cubic LiH (Fm-3m), uniaxial strain ∥ [110]: +1.5%
functional: MACE-MPA-0 (machine-learned potential)
strain energy: 0.519 meV/atom
axial stress under uniaxial loading (tensile positive): 1.373 GPa